First-principles data

At the transition-state theory on optB88-vdW//r²SCAN+rVV10 level, the reaction [C6H4S]H* + RuO4 → [C6H4S]ORuO2(OH)* at a full inhibitor layer of benzenethiol (bound by PhSH + NH2* → C6H5S* + NH3; 3.4 per nm²), less one molecule per cell, on amorphous Si$_{3}$N$_{4}$ film surface with NH$_{2}$ and NH site densities of 4.3 and 4.3 nm⁻², respectively (1.16 nm² periodic slab, gas held at 10 Pa) (remark: not checked against measurements; from a constrained structure, not a true saddle; its edge-sharing tetrahedra may be unusually reactive; one patch of a glass that a learned potential made; the slab has a lower form; the true top may be higher; with estimated vibrations) shows an Arrhenius activation energy of the reaction from the adsorbed state at 250 °C of 0.81 eV, a log10(k/s⁻¹) from the adsorbed state at 250 °C of 3.6, a log10 of the back-reaction rate constant in s⁻¹ at 250 °C of -1.8 and a decadic logarithm of the reaction probability per incident molecule at 250 °C of -7.2.
According to transition-state theory on optB88-vdW//r²SCAN+rVV10, the reaction B2H6 → B2H5* + H* (in which further bonds part too, opening one of the surface's Si-O bonds) on dried a-SiO$_{2}$ with strained, exposed Si sites and 1.4 free OH/nm² (1.45 nm² periodic slab, gas held at 10 Pa) (remark: r2SCAN+rVV10 missed its lab check on sticking probabilities; one patch of a glass that a learned potential made; the slab has a lower form) has an Arrhenius activation energy of the reaction from the adsorbed state at 250 °C of 0.62 eV, a log10(k/s⁻¹) from the adsorbed state at 250 °C of 5.1 and a log10 of the forward turnover frequency in s⁻¹ at 250 °C, neglecting the reverse reaction of -0.6.